Computed values

At the r2SCAN level, the Σ43 (335)[1-10] symmetric tilt grain boundary in bcc Mo shows a largest interstitial site radius, taken to the nearest atomic centre rather than the atom's surface of 2.10 angstrom. At the r2SCAN level, the Σ27 (115)[1-10] symmetric tilt grain boundary in fcc Al shows a largest interstitial site radius, taken to the nearest atomic centre rather than the atom's surface of 2.16 angstrom.